Relaxed structures from a DFT study of CH3CHOH adsorbed on Ir(111) precovered with 1.9 (EtCp) per nm²

They can include metastable forms and reference structures, such as a clean host or a free molecule. Learned potentials proposed many of the starting structures, and made any amorphous part.

A slab (C23H32Ir150O), relaxed in rev-vdW-DF2 with the first 100 atoms held:
206
Lattice="13.643 0 0 -6.8215 11.8152 0 0 0 30" pbc="T T F"
Ir 1.364 0.788 6
Ir 4.093 0.788 6
Ir 6.821 0.788 6
Ir 9.55 0.788 6
Ir 12.279 0.788 6
Ir 0 3.151 6
Ir 2.729 3.151 6
Ir 5.457 3.151 6
Ir 8.186 3.151 6
Ir 10.914 3.151 6
Ir -1.364 5.514 6
Ir 1.364 5.514 6
Ir 4.093 5.514 6
Ir 6.822 5.514 6
Ir 9.55 5.514 6
Ir -2.729 7.877 6
Ir 0 7.877 6
Ir 2.729 7.877 6
Ir 5.457 7.877 6
Ir 8.186 7.877 6
Ir -4.093 10.24 6
Ir -1.364 10.24 6
Ir 1.364 10.24 6
Ir 4.093 10.24 6
Ir 6.822 10.24 6
Ir 0 0 8.228
Ir 2.729 0 8.228
Ir 5.457 0 8.228
Ir 8.186 0 8.228
Ir 10.914 0 8.228
Ir -1.364 2.363 8.228
Ir 1.364 2.363 8.228
Ir 4.093 2.363 8.228
Ir 6.822 2.363 8.228
Ir 9.55 2.363 8.228
Ir -2.729 4.726 8.228
Ir 0 4.726 8.228
Ir 2.729 4.726 8.228
Ir 5.457 4.726 8.228
Ir 8.186 4.726 8.228
Ir -4.093 7.089 8.228
Ir -1.364 7.089 8.228
Ir 1.364 7.089 8.228
Ir 4.093 7.089 8.228
Ir 6.821 7.089 8.228
Ir -5.457 9.452 8.228
Ir -2.729 9.452 8.228
Ir 0 9.452 8.228
Ir 2.729 9.452 8.228
Ir 5.457 9.452 8.228
Ir 0 1.575 10.456
Ir 2.729 1.575 10.456
Ir 5.457 1.575 10.456
Ir 8.186 1.575 10.456
Ir 10.914 1.575 10.456
Ir -1.364 3.938 10.456
Ir 1.364 3.938 10.456
Ir 4.093 3.938 10.456
Ir 6.822 3.938 10.456
Ir 9.55 3.938 10.456
Ir -2.729 6.301 10.456
Ir 0 6.301 10.456
Ir 2.729 6.301 10.456
Ir 5.457 6.301 10.456
Ir 8.186 6.301 10.456
Ir -4.093 8.665 10.456
Ir -1.364 8.665 10.456
Ir 1.364 8.665 10.456
Ir 4.093 8.665 10.456
Ir 6.821 8.665 10.456
Ir -5.457 11.027 10.456
Ir -2.729 11.027 10.456
Ir 0 11.027 10.456
Ir 2.729 11.027 10.456
Ir 5.457 11.027 10.456
Ir 1.364 0.788 12.684
Ir 4.093 0.788 12.684
Ir 6.821 0.788 12.684
Ir 9.55 0.788 12.684
Ir 12.279 0.788 12.684
Ir 0 3.151 12.684
Ir 2.729 3.151 12.684
Ir 5.457 3.151 12.684
Ir 8.186 3.151 12.684
Ir 10.914 3.151 12.684
Ir -1.364 5.514 12.684
Ir 1.364 5.514 12.684
Ir 4.093 5.514 12.684
Ir 6.822 5.514 12.684
Ir 9.55 5.514 12.684
Ir -2.729 7.877 12.684
Ir 0 7.877 12.684
Ir 2.729 7.877 12.684
Ir 5.457 7.877 12.684
Ir 8.186 7.877 12.684
Ir -4.093 10.24 12.684
Ir -1.364 10.24 12.684
Ir 1.364 10.24 12.684
Ir 4.093 10.24 12.684
Ir 6.822 10.24 12.684
Ir 5.458 0.001 14.912
Ir 10.914 0 14.911
Ir 4.116 2.349 14.905
Ir 1.361 2.365 14.9
Ir 6.811 2.353 14.914
Ir 9.56 2.358 14.92
Ir 12.262 2.352 14.901
Ir -2.728 4.726 14.885
Ir -0.001 4.748 14.9
Ir 2.726 4.749 14.9
Ir 5.458 4.72 14.877
Ir 8.184 4.731 14.895
Ir -1.352 7.084 14.92
Ir 1.362 7.091 14.912
Ir 4.075 7.087 14.912
Ir 6.826 7.084 14.896
Ir 9.538 7.083 14.903
Ir 8.185 9.449 14.894
Ir -2.722 9.466 14.902
Ir 0.009 9.458 14.917
Ir 2.726 9.457 14.913
Ir -4.07 11.806 14.902
Ir 1.365 11.812 14.918
Ir 6.803 11.803 14.904
Ir 5.468 9.464 14.95
Ir 0.027 1.598 17.043
Ir 2.696 1.592 17.04
Ir 8.178 1.621 17.041
Ir 1.364 3.906 17.041
Ir -1.399 8.647 17.037
Ir 4.118 8.647 17.044
Ir -1.387 3.952 17.061
Ir 4.102 3.95 17.053
Ir 6.821 3.968 17.072
Ir 9.545 3.977 17.076
Ir -2.749 6.287 17.075
Ir 5.446 6.274 17.051
Ir -4.085 8.668 17.06
Ir 1.362 8.67 17.133
Ir 6.827 8.656 17.1
Ir -5.453 11.017 17.058
Ir 0.003 11.034 17.126
Ir 2.728 11.027 17.13
Ir 8.177 6.318 17.25
Ir 5.454 1.629 17.326
Ir 10.901 1.621 17.275
Ir -0.042 6.287 17.304
Ir 2.748 6.287 17.282
Ir -2.753 11.024 17.281
Ir 5.487 11.031 17.311
C 1.368 8.112 19.184
C -0.476 11.286 19.179
C 3.206 11.312 19.184
C 6.152 0.95 19.294
C 10.198 0.983 19.263
C 11.598 1.305 19.317
C 2.105 5.834 19.317
C 7.82 6.75 19.273
C 0.183 7.202 19.282
C 2.553 7.2 19.27
H 8.163 8.707 19.294
C -1.858 10.717 19.261
C 4.597 10.765 19.289
C -2.816 11.788 19.317
C 12.377 0.026 19.363
C 4.75 1.275 19.393
C 0.607 5.825 19.359
O 7.351 8.148 19.381
H 6.937 6.17 19.582
H 6.936 1.589 19.706
H 9.416 1.633 19.658
H 5.386 4.068 19.655
H -0.766 7.545 19.703
H 3.51 7.535 19.675
H -2.045 9.719 19.661
H 4.795 9.776 19.711
H 0.694 0.763 19.83
H 11.994 2.217 19.765
H 3.224 2.724 19.81
H 0.209 3.769 19.82
H 2.68 5.022 19.764
H 1.373 8.994 19.837
H 0.288 10.835 19.823
H 2.444 10.864 19.834
H -3.804 11.696 19.774
H -3.786 7.113 19.935
H -1.198 4.836 19.956
H 7.338 10.824 19.976
C -0.116 4.769 20.161
H 9.264 5.461 20.206
C 8.973 6.522 20.229
C 6.83 11.782 20.17
C 4.166 2.367 20.265
C 5.086 3.543 20.578
H 6.001 3.216 21.096
H 3.877 1.875 21.216
H 4.577 4.268 21.232
H 8.681 6.793 21.26
C 13.371 0.117 21.672
C 0.153 4.924 21.665
H 12.878 1.076 21.893
H 1.228 4.837 21.891
H -0.189 5.905 22.029
H 5.894 11.125 22.034
H 0.664 0.08 22.248
H -0.374 4.146 22.237

A slab (C23H32Ir150O), relaxed in rev-vdW-DF2 with the first 100 atoms held:
206
Lattice="13.643 0 0 -6.8215 11.8152 0 0 0 30" pbc="T T F"
Ir 1.364 0.788 6
Ir 4.093 0.788 6
Ir 6.821 0.788 6
Ir 9.55 0.788 6
Ir 12.279 0.788 6
Ir 0 3.151 6
Ir 2.729 3.151 6
Ir 5.457 3.151 6
Ir 8.186 3.151 6
Ir 10.914 3.151 6
Ir -1.364 5.514 6
Ir 1.364 5.514 6
Ir 4.093 5.514 6
Ir 6.822 5.514 6
Ir 9.55 5.514 6
Ir -2.729 7.877 6
Ir 0 7.877 6
Ir 2.729 7.877 6
Ir 5.457 7.877 6
Ir 8.186 7.877 6
Ir -4.093 10.24 6
Ir -1.364 10.24 6
Ir 1.364 10.24 6
Ir 4.093 10.24 6
Ir 6.822 10.24 6
Ir 0 0 8.228
Ir 2.729 0 8.228
Ir 5.457 0 8.228
Ir 8.186 0 8.228
Ir 10.914 0 8.228
Ir -1.364 2.363 8.228
Ir 1.364 2.363 8.228
Ir 4.093 2.363 8.228
Ir 6.822 2.363 8.228
Ir 9.55 2.363 8.228
Ir -2.729 4.726 8.228
Ir 0 4.726 8.228
Ir 2.729 4.726 8.228
Ir 5.457 4.726 8.228
Ir 8.186 4.726 8.228
Ir -4.093 7.089 8.228
Ir -1.364 7.089 8.228
Ir 1.364 7.089 8.228
Ir 4.093 7.089 8.228
Ir 6.821 7.089 8.228
Ir -5.457 9.452 8.228
Ir -2.729 9.452 8.228
Ir 0 9.452 8.228
Ir 2.729 9.452 8.228
Ir 5.457 9.452 8.228
Ir 0 1.575 10.456
Ir 2.729 1.575 10.456
Ir 5.457 1.575 10.456
Ir 8.186 1.575 10.456
Ir 10.914 1.575 10.456
Ir -1.364 3.938 10.456
Ir 1.364 3.938 10.456
Ir 4.093 3.938 10.456
Ir 6.822 3.938 10.456
Ir 9.55 3.938 10.456
Ir -2.729 6.301 10.456
Ir 0 6.301 10.456
Ir 2.729 6.301 10.456
Ir 5.457 6.301 10.456
Ir 8.186 6.301 10.456
Ir -4.093 8.665 10.456
Ir -1.364 8.665 10.456
Ir 1.364 8.665 10.456
Ir 4.093 8.665 10.456
Ir 6.821 8.665 10.456
Ir -5.457 11.027 10.456
Ir -2.729 11.027 10.456
Ir 0 11.027 10.456
Ir 2.729 11.027 10.456
Ir 5.457 11.027 10.456
Ir 1.364 0.788 12.684
Ir 4.093 0.788 12.684
Ir 6.821 0.788 12.684
Ir 9.55 0.788 12.684
Ir 12.279 0.788 12.684
Ir 0 3.151 12.684
Ir 2.729 3.151 12.684
Ir 5.457 3.151 12.684
Ir 8.186 3.151 12.684
Ir 10.914 3.151 12.684
Ir -1.364 5.514 12.684
Ir 1.364 5.514 12.684
Ir 4.093 5.514 12.684
Ir 6.822 5.514 12.684
Ir 9.55 5.514 12.684
Ir -2.729 7.877 12.684
Ir 0 7.877 12.684
Ir 2.729 7.877 12.684
Ir 5.457 7.877 12.684
Ir 8.186 7.877 12.684
Ir -4.093 10.24 12.684
Ir -1.364 10.24 12.684
Ir 1.364 10.24 12.684
Ir 4.093 10.24 12.684
Ir 6.822 10.24 12.684
Ir 5.458 0 14.911
Ir 10.914 0 14.911
Ir 1.361 2.365 14.9
Ir 4.114 2.351 14.903
Ir 6.811 2.354 14.915
Ir 9.56 2.358 14.92
Ir 12.261 2.352 14.901
Ir -2.728 4.726 14.885
Ir -0.001 4.749 14.9
Ir 2.726 4.749 14.9
Ir 5.458 4.72 14.878
Ir 8.184 4.731 14.896
Ir -1.351 7.084 14.92
Ir 1.362 7.091 14.912
Ir 4.076 7.087 14.913
Ir 6.825 7.084 14.897
Ir 9.538 7.083 14.903
Ir 8.185 9.449 14.894
Ir -2.722 9.467 14.903
Ir 0.009 9.458 14.917
Ir 2.726 9.457 14.913
Ir -4.072 11.805 14.901
Ir 1.365 11.811 14.919
Ir 6.803 11.803 14.904
Ir 5.468 9.464 14.95
Ir 0.027 1.598 17.042
Ir 2.694 1.592 17.038
Ir 8.179 1.621 17.041
Ir 1.364 3.906 17.04
Ir -1.397 8.647 17.038
Ir 4.118 8.648 17.045
Ir -1.387 3.953 17.061
Ir 4.105 3.952 17.053
Ir 6.82 3.969 17.075
Ir 9.545 3.977 17.076
Ir -2.748 6.287 17.075
Ir 5.447 6.272 17.053
Ir -4.084 8.668 17.06
Ir 1.361 8.67 17.133
Ir 6.827 8.655 17.1
Ir -5.453 11.017 17.058
Ir 0.004 11.034 17.13
Ir 2.729 11.026 17.131
Ir 8.179 6.319 17.249
Ir 5.453 1.623 17.302
Ir 10.901 1.621 17.276
Ir -0.041 6.286 17.306
Ir 2.748 6.287 17.282
Ir -2.752 11.02 17.28
Ir 5.488 11.031 17.312
C 1.364 8.112 19.185
C -0.48 11.312 19.183
C 3.209 11.311 19.185
C 6.138 0.976 19.281
C 10.197 0.981 19.264
C 11.596 1.307 19.317
C 2.111 5.837 19.318
C 7.828 6.755 19.273
C 0.183 7.197 19.284
C 2.553 7.205 19.27
H 8.16 8.714 19.295
C -1.859 10.735 19.267
C 4.601 10.766 19.29
C -2.825 11.799 19.315
C 12.378 0.03 19.364
C 4.731 1.29 19.357
C 0.613 5.822 19.361
O 7.351 8.15 19.379
H 6.95 6.169 19.584
H 6.906 1.631 19.701
H 9.413 1.63 19.658
H -0.766 7.537 19.706
H 3.509 7.544 19.672
H -2.039 9.736 19.67
H 4.802 9.778 19.714
H 0.694 0.773 19.823
H 11.99 2.22 19.766
H 3.143 2.657 19.81
H 0.219 3.764 19.813
H 2.691 5.027 19.765
H 1.366 8.995 19.837
H 0.286 10.87 19.833
H 2.447 10.861 19.835
H -3.815 11.704 19.765
H -3.779 7.135 19.927
H 4.767 3.346 19.962
H -1.188 4.828 19.96
H 7.344 10.834 19.977
C 4.169 2.44 20.159
C -0.105 4.761 20.161
H 9.286 5.48 20.204
C 8.986 6.538 20.225
C 6.833 11.791 20.169
H 8.696 6.81 21.257
C 13.378 0.133 21.671
C 4.155 2.124 21.662
C 0.17 4.907 21.664
H 12.883 1.092 21.888
H 3.541 1.236 21.878
H 1.245 4.818 21.885
H 5.172 1.929 22.035
H -0.17 5.885 22.036
H 5.906 11.141 22.039
H 0.674 0.103 22.244
H 3.738 2.967 22.232
H -0.355 4.125 22.233

A slab (C23H32Ir150O), relaxed in rev-vdW-DF2 with the first 100 atoms held:
206
Lattice="13.643 0 0 -6.8215 11.8152 0 0 0 30" pbc="T T F"
Ir 1.364 0.788 6
Ir 4.093 0.788 6
Ir 6.821 0.788 6
Ir 9.55 0.788 6
Ir 12.279 0.788 6
Ir 0 3.151 6
Ir 2.729 3.151 6
Ir 5.457 3.151 6
Ir 8.186 3.151 6
Ir 10.914 3.151 6
Ir -1.364 5.514 6
Ir 1.364 5.514 6
Ir 4.093 5.514 6
Ir 6.822 5.514 6
Ir 9.55 5.514 6
Ir -2.729 7.877 6
Ir 0 7.877 6
Ir 2.729 7.877 6
Ir 5.457 7.877 6
Ir 8.186 7.877 6
Ir -4.093 10.24 6
Ir -1.364 10.24 6
Ir 1.364 10.24 6
Ir 4.093 10.24 6
Ir 6.822 10.24 6
Ir 0 0 8.228
Ir 2.729 0 8.228
Ir 5.457 0 8.228
Ir 8.186 0 8.228
Ir 10.914 0 8.228
Ir -1.364 2.363 8.228
Ir 1.364 2.363 8.228
Ir 4.093 2.363 8.228
Ir 6.822 2.363 8.228
Ir 9.55 2.363 8.228
Ir -2.729 4.726 8.228
Ir 0 4.726 8.228
Ir 2.729 4.726 8.228
Ir 5.457 4.726 8.228
Ir 8.186 4.726 8.228
Ir -4.093 7.089 8.228
Ir -1.364 7.089 8.228
Ir 1.364 7.089 8.228
Ir 4.093 7.089 8.228
Ir 6.821 7.089 8.228
Ir -5.457 9.452 8.228
Ir -2.729 9.452 8.228
Ir 0 9.452 8.228
Ir 2.729 9.452 8.228
Ir 5.457 9.452 8.228
Ir 0 1.575 10.456
Ir 2.729 1.575 10.456
Ir 5.457 1.575 10.456
Ir 8.186 1.575 10.456
Ir 10.914 1.575 10.456
Ir -1.364 3.938 10.456
Ir 1.364 3.938 10.456
Ir 4.093 3.938 10.456
Ir 6.822 3.938 10.456
Ir 9.55 3.938 10.456
Ir -2.729 6.301 10.456
Ir 0 6.301 10.456
Ir 2.729 6.301 10.456
Ir 5.457 6.301 10.456
Ir 8.186 6.301 10.456
Ir -4.093 8.665 10.456
Ir -1.364 8.665 10.456
Ir 1.364 8.665 10.456
Ir 4.093 8.665 10.456
Ir 6.821 8.665 10.456
Ir -5.457 11.027 10.456
Ir -2.729 11.027 10.456
Ir 0 11.027 10.456
Ir 2.729 11.027 10.456
Ir 5.457 11.027 10.456
Ir 1.364 0.788 12.684
Ir 4.093 0.788 12.684
Ir 6.821 0.788 12.684
Ir 9.55 0.788 12.684
Ir 12.279 0.788 12.684
Ir 0 3.151 12.684
Ir 2.729 3.151 12.684
Ir 5.457 3.151 12.684
Ir 8.186 3.151 12.684
Ir 10.914 3.151 12.684
Ir -1.364 5.514 12.684
Ir 1.364 5.514 12.684
Ir 4.093 5.514 12.684
Ir 6.822 5.514 12.684
Ir 9.55 5.514 12.684
Ir -2.729 7.877 12.684
Ir 0 7.877 12.684
Ir 2.729 7.877 12.684
Ir 5.457 7.877 12.684
Ir 8.186 7.877 12.684
Ir -4.093 10.24 12.684
Ir -1.364 10.24 12.684
Ir 1.364 10.24 12.684
Ir 4.093 10.24 12.684
Ir 6.822 10.24 12.684
Ir 0 0.016 14.906
Ir 2.727 0.008 14.892
Ir 5.457 0.016 14.898
Ir 8.187 -0.001 14.882
Ir 10.916 0.016 14.906
Ir 1.363 2.349 14.95
Ir -1.361 2.361 14.909
Ir 4.102 2.368 14.897
Ir 6.811 2.365 14.901
Ir 9.56 2.35 14.922
Ir -2.723 4.718 14.897
Ir -0.007 4.729 14.926
Ir 2.722 4.737 14.899
Ir 5.464 4.736 14.89
Ir 8.191 4.739 14.918
Ir -1.344 7.072 14.906
Ir 1.362 7.09 14.909
Ir 4.091 7.086 14.911
Ir 6.824 7.092 14.909
Ir 9.534 7.075 14.909
Ir -2.73 9.441 14.885
Ir 0.019 9.439 14.908
Ir 2.717 9.444 14.91
Ir 8.166 9.44 14.902
Ir 5.468 9.45 14.92
Ir 1.394 3.931 17.042
Ir -4.065 8.684 17.044
Ir -1.4 8.678 17.037
Ir 4.086 8.707 17.037
Ir 5.457 11.017 17.047
Ir 2.739 1.579 17.102
Ir 8.149 1.557 17.078
Ir -1.383 3.946 17.139
Ir 6.817 3.904 17.052
Ir 9.531 3.943 17.055
Ir 4.096 3.957 17.053
Ir -2.73 6.29 17.055
Ir 2.739 6.295 17.137
Ir 5.451 6.286 17.13
Ir -5.436 11.031 17.065
Ir -2.724 10.992 17.052
Ir 2.696 11.042 17.065
Ir -0.006 11.053 17.063
Ir 5.434 1.571 17.25
Ir 0.005 1.557 17.288
Ir 10.861 1.562 17.306
Ir -0.02 6.306 17.282
Ir 8.21 6.28 17.3
Ir 1.357 8.714 17.303
Ir 6.816 8.691 17.275
C -1.362 3.381 19.192
C 2.262 6.594 19.185
C 5.925 6.575 19.183
H 3.244 0.363 19.262
C 12.98 1.091 19.323
O 3.398 1.336 19.349
C 4.87 1.533 19.275
C -0.189 2.448 19.276
C 11.084 2.49 19.285
C 0.883 6.024 19.267
C 7.304 6.006 19.28
C -0.08 7.09 19.32
C 2.066 8.073 19.279
C 6.122 8.058 19.264
C 7.529 8.354 19.313
C 11.482 1.107 19.366
C 8.285 7.06 19.356
C 0.661 8.395 19.36
H 5.331 0.637 19.722
H 0.778 2.753 19.685
H 10.135 2.856 19.687
H 4.665 3.651 19.696
H 0.713 5.03 19.68
H 7.477 5.008 19.691
H 2.838 8.726 19.695
H 5.353 8.716 19.673
H -0.099 0.267 19.766
H -1.358 4.268 19.839
H 3.025 6.14 19.831
H 5.158 6.13 19.829
H -1.069 6.999 19.773
H -3.384 7.75 19.829
H 7.948 9.258 19.759
H -0.921 9.761 19.849
H 4.195 10.877 19.818
H 10.053 5.995 19.928
H 0.7 10.457 19.944
H 9.649 0.172 19.956
C 5.171 2.76 20.107
H 6.254 2.951 20.1
C 10.728 0.07 20.164
C 9.563 6.957 20.155
C 0.115 9.549 20.167
H 4.834 2.612 21.149
C 10.994 0.211 21.669
C 9.294 7.076 21.662
C 0.156 9.246 21.672
H 12.063 0.088 21.902
H 8.819 8.038 21.909
H -0.44 8.354 21.918
H 10.683 1.202 22.034
H 8.627 6.273 22.01
H 1.188 9.064 22.011
H -3.409 7.009 22.231
H -0.249 10.091 22.249
H 3.614 11.265 22.235

A slab (C23H32Ir150O), relaxed in rev-vdW-DF2 with the first 100 atoms held:
206
Lattice="13.643 0 0 -6.8215 11.8152 0 0 0 30" pbc="T T F"
Ir 1.364 0.788 6
Ir 4.093 0.788 6
Ir 6.821 0.788 6
Ir 9.55 0.788 6
Ir 12.279 0.788 6
Ir 0 3.151 6
Ir 2.729 3.151 6
Ir 5.457 3.151 6
Ir 8.186 3.151 6
Ir 10.914 3.151 6
Ir -1.364 5.514 6
Ir 1.364 5.514 6
Ir 4.093 5.514 6
Ir 6.822 5.514 6
Ir 9.55 5.514 6
Ir -2.729 7.877 6
Ir 0 7.877 6
Ir 2.729 7.877 6
Ir 5.457 7.877 6
Ir 8.186 7.877 6
Ir -4.093 10.24 6
Ir -1.364 10.24 6
Ir 1.364 10.24 6
Ir 4.093 10.24 6
Ir 6.822 10.24 6
Ir 0 0 8.228
Ir 2.729 0 8.228
Ir 5.457 0 8.228
Ir 8.186 0 8.228
Ir 10.914 0 8.228
Ir -1.364 2.363 8.228
Ir 1.364 2.363 8.228
Ir 4.093 2.363 8.228
Ir 6.822 2.363 8.228
Ir 9.55 2.363 8.228
Ir -2.729 4.726 8.228
Ir 0 4.726 8.228
Ir 2.729 4.726 8.228
Ir 5.457 4.726 8.228
Ir 8.186 4.726 8.228
Ir -4.093 7.089 8.228
Ir -1.364 7.089 8.228
Ir 1.364 7.089 8.228
Ir 4.093 7.089 8.228
Ir 6.821 7.089 8.228
Ir -5.457 9.452 8.228
Ir -2.729 9.452 8.228
Ir 0 9.452 8.228
Ir 2.729 9.452 8.228
Ir 5.457 9.452 8.228
Ir 0 1.575 10.456
Ir 2.729 1.575 10.456
Ir 5.457 1.575 10.456
Ir 8.186 1.575 10.456
Ir 10.914 1.575 10.456
Ir -1.364 3.938 10.456
Ir 1.364 3.938 10.456
Ir 4.093 3.938 10.456
Ir 6.822 3.938 10.456
Ir 9.55 3.938 10.456
Ir -2.729 6.301 10.456
Ir 0 6.301 10.456
Ir 2.729 6.301 10.456
Ir 5.457 6.301 10.456
Ir 8.186 6.301 10.456
Ir -4.093 8.665 10.456
Ir -1.364 8.665 10.456
Ir 1.364 8.665 10.456
Ir 4.093 8.665 10.456
Ir 6.821 8.665 10.456
Ir -5.457 11.027 10.456
Ir -2.729 11.027 10.456
Ir 0 11.027 10.456
Ir 2.729 11.027 10.456
Ir 5.457 11.027 10.456
Ir 1.364 0.788 12.684
Ir 4.093 0.788 12.684
Ir 6.821 0.788 12.684
Ir 9.55 0.788 12.684
Ir 12.279 0.788 12.684
Ir 0 3.151 12.684
Ir 2.729 3.151 12.684
Ir 5.457 3.151 12.684
Ir 8.186 3.151 12.684
Ir 10.914 3.151 12.684
Ir -1.364 5.514 12.684
Ir 1.364 5.514 12.684
Ir 4.093 5.514 12.684
Ir 6.822 5.514 12.684
Ir 9.55 5.514 12.684
Ir -2.729 7.877 12.684
Ir 0 7.877 12.684
Ir 2.729 7.877 12.684
Ir 5.457 7.877 12.684
Ir 8.186 7.877 12.684
Ir -4.093 10.24 12.684
Ir -1.364 10.24 12.684
Ir 1.364 10.24 12.684
Ir 4.093 10.24 12.684
Ir 6.822 10.24 12.684
Ir 0.003 -0.001 14.879
Ir 2.734 0.011 14.916
Ir 5.473 0.008 14.929
Ir 8.174 0 14.929
Ir 10.909 0.01 14.919
Ir 1.39 2.349 14.907
Ir 4.093 2.364 14.913
Ir 6.824 2.354 14.92
Ir 9.549 2.364 14.913
Ir 12.259 2.352 14.904
Ir -0.001 4.722 14.897
Ir 2.749 4.712 14.905
Ir 5.451 4.718 14.912
Ir 8.201 4.719 14.926
Ir 10.899 4.713 14.896
Ir -1.358 7.1 14.895
Ir 1.37 7.114 14.91
Ir 4.091 7.089 14.876
Ir 6.817 7.1 14.904
Ir 9.546 7.088 14.884
Ir 5.462 9.447 14.898
Ir 8.178 9.449 14.901
Ir -2.719 9.46 14.896
Ir 0.005 9.459 14.915
Ir 2.711 9.453 14.912
Ir -1.333 3.954 17.041
Ir 1.338 3.95 17.041
Ir 6.829 3.983 17.042
Ir 0.001 6.264 17.047
Ir -2.763 11.007 17.038
Ir 2.763 11 17.042
Ir -0.003 1.554 17.054
Ir 5.454 1.581 17.122
Ir 8.18 1.613 17.134
Ir -2.732 6.321 17.059
Ir 2.749 6.309 17.063
Ir 5.44 6.318 17.069
Ir 8.191 6.332 17.072
Ir -1.386 8.632 17.143
Ir 4.107 8.646 17.064
Ir -4.094 8.661 17.056
Ir -5.475 11.018 17.074
Ir 5.475 11.019 17.066
Ir 2.682 1.552 17.326
Ir 10.939 1.553 17.273
Ir 4.089 3.966 17.283
Ir 9.572 4.003 17.316
Ir 1.386 8.614 17.327
Ir 6.824 8.669 17.255
Ir -0.004 11.028 17.261
C 4.993 1.844 19.179
C 8.656 1.959 19.183
C -0.889 8.879 19.189
C -0.744 10.36 19.247
C 3.611 1.279 19.291
C 9.99 1.287 19.259
C 11.026 2.281 19.308
C 4.803 3.324 19.264
C 8.956 3.422 19.301
C 3.397 3.625 19.317
C 1.428 9.444 19.343
C 0.648 10.707 19.306
C 2.636 2.336 19.392
C 10.38 3.63 19.385
H 6.517 6.587 19.36
C 0.508 8.335 19.353
C 6.995 8.482 19.366
H -3.27 6.57 19.477
H 10.114 0.273 19.645
H 0.328 6.198 19.601
H 7.912 9.027 19.643
H -1.541 10.989 19.642
H 3.433 0.283 19.701
H 0.545 0.378 19.667
H 5.577 3.979 19.669
H 8.234 4.11 19.746
O 7.26 7.121 19.732
H 5.766 1.404 19.822
H 7.858 1.597 19.843
H 12.001 2.116 19.769
H 0.616 2.928 19.805
H 2.99 4.526 19.77
H 2.82 6.723 19.763
H -1.667 8.429 19.819
H 2.421 9.411 19.795
H 1.024 11.602 19.79
H -1.538 4.801 19.872
H 4.875 8.505 19.859
H 5.668 10.1 19.933
C 5.805 9.027 20.143
C -2.567 4.658 20.249
C 0.709 7.075 20.163
C 1.398 2.296 20.263
C -3.251 6.003 20.429
C 0.846 0.911 20.585
C 2.136 6.822 20.627
H 9.347 5.909 20.757
H 0.048 7.17 21.048
H 1.589 0.289 21.109
H -0.036 0.989 21.239
H 1.678 2.8 21.211
H 11.182 4.17 21.241
H 2.19 5.9 21.225
H -2.71 6.609 21.173
H 5.973 8.886 21.227
H 2.509 7.645 21.255
